DFT results

r²SCAN predicts that BiCu2NaO4 (No. 129) has a net magnetic moment μ of 0.00 μB/atom.

r²SCAN gives Sc13Hf3 (Amm2) a net magnetic moment μ of 0.41 μB/atom.